First-principles data

At the GGA-PBEsol level, perovskite SrTiO3 with 1 Zr for Ti in 4 formula units ((001) film at -2% biaxial strain, space group P4, pseudocubic axes a ≤ b, single domain at 0 K and fixed strain) (remark: the same calculation in r2SCAN+rVV10 missed its lab check; for one orientation of the dopants; the cell is polar, so this may be a frozen ferroelectric's response; omits the quantum motion that keeps real SrTiO3 non-polar) shows a Tr(ε_static)/3 of 112, a static εr perpendicular to the film surface of 42.5, an εa(0) of 147, an εb(0) of 147 and a total (ionic + electronic) dielectric constant in the c direction of 42.5.